Task: estimate the r²SCAN+rVV10 result for Ba2SeF2 in I4/mmm.
Answer: principal EFG component Vzz at the Ba site 3.90 ×10²¹ V/m², Ba-site field-gradient asymmetry parameter 0.00, abs(CQ) for Ba 22.2 MHz, highest nuclear quadrupole resonance frequency of barium 11.1 MHz, principal EFG component Vzz at the Se site 1.26 ×10²¹ V/m² and Se-site field-gradient asymmetry parameter 0.00